First-principles data

gaseous V(OiPr)3, name: triisopropoxovanadium
functional: ωB97X-D3(BJ)
shortest distance from the central vanadium atom to a ligand oxygen atom: 1.761 Å
longest centre–ligand distance r_max(V–O): 1.795 Å
smallest O–V–O valence angle: 113 °
largest O–V–O bond angle: 125 °